According to LAK on r²SCAN geometries, an In atom (bonded to 6 O; to 5 O without the defect; 3.29 Å from the defect) at interstitial H (charge -1; as a hydroxyl; nearest metals Ga at 2.3 Å, Ga at 2.4 Å, Ga at 2.6 Å, Ga at 3.0 Å and In at 3.3 Å) in amorphous InGaO_x (In/Ga = 1/2) (remark: such values missed their lab check, which had only other elements; a learned potential made the glass; metals trap two of the electrons, and in HSE06 such forms are almost never as stable as charge +1) has a ¹¹⁵In NMR quadrupolar coupling parameter C_Q of -212 MHz. At the DFT-r2SCAN level, an In atom (bonded to 5 O at 2.03 to 2.50 Å) in a-InGaZnO (In:Ga:Zn = 5:1:6) (defect-free, melt-quenched sample 6) (remark: such values missed their lab check, which had only other elements; a learned potential made the glass) shows a ¹¹⁵In NMR quadrupolar coupling parameter C_Q of 284 MHz and a quadrupolar asymmetry of 0.83.